DFT results

DFT-r2SCAN run on orthorhombic CuPd6Mn2 (Fmmm) finished: resistivity times mean free path along worst axis = 11.7 ×10⁻¹⁶ Ω m²
DFT-r2SCAN run on hexagonal Cu9Mg2Yb (P63/mmc) finished: resistivity times mean free path along worst axis = 17.9 ×10⁻¹⁶ Ω m²
DFT-r2SCAN run on tetragonal Pt2MnMg (I4/mmm) finished: resistivity times mean free path along worst axis = 24.9 ×10⁻¹⁶ Ω m²
DFT-r2SCAN run on Mg2Ag4Sn (Immm) finished: resistivity times mean free path along worst axis = 15.4 ×10⁻¹⁶ Ω m²
DFT-r2SCAN run on orthorhombic NiCo5Sc6 (Cmmm) finished: resistivity times mean free path along worst axis = 16.0 ×10⁻¹⁶ Ω m², spin polarisation of current = 60 %
DFT-r2SCAN run on Ni2RhPt6 (C2/m) finished: resistivity times mean free path along worst axis = 20.3 ×10⁻¹⁶ Ω m²
DFT-r2SCAN run on tetragonal Ni5MnS (P4/mmm) finished: resistivity times mean free path along worst axis = 34.2 ×10⁻¹⁶ Ω m²
DFT-r2SCAN run on Ba4SnSb (I41/amd) finished: resistivity times mean free path along worst axis = 76.9 ×10⁻¹⁶ Ω m², spin polarisation of current = 98 %